Simulation summary

1. amorphous InGaZnO4 (a-InGaZnO4), O atom (bonded to 1 In and 2 Ga; 3.51 Å from the defect) at interstitial H (charge -1; as a hydroxyl; nearest metals Ga at 2.6 Å, Zn at 2.6 Å, Zn at 2.7 Å, In at 3.0 Å and Ga at 3.2 Å): r2SCAN meta-GGA (remark: not checked against measurements; a learned potential made the glass; it may ionize in a larger cell; metals trap two of the electrons, and in HSE06 such forms are almost never as stable as charge +1; includes a lasting rearrangement of the glass; without the cell's charged background, about 0.2 eV higher per unit of positive charge; with the core hole its sign may differ) initial-state O 1s binding-energy shift (relative to its element's mean in the defect-free film) 0.03 eV, initial-state O 1s binding-energy shift (relative to the same atom without the defect) -0.03 eV